DFT results

## Cs2HfCl4Br2 [C2/m], (100) surface, 19.1 Å film
r2SCAN+SOC results
calculated smallest direct gap: 4.115 eV